Calculated properties

Task: estimate the RPBE result for the Σ17 (530)[001] symmetric tilt boundary in bcc molybdenum containing tin impurities (solute coverage 1.15 atoms/nm²) (remark: the same calculation in r2SCAN missed its lab check).
Answer: solute segregation energy from its most stable site in bulk Mo to the most favourable segregation site (negative for exothermic segregation) -0.78 eV